Computed values

Li2ZnSi in P63/mmc, (0001) surface, 8.1 Å film by r2SCAN+D3(BJ) → workfunction 2.22 eV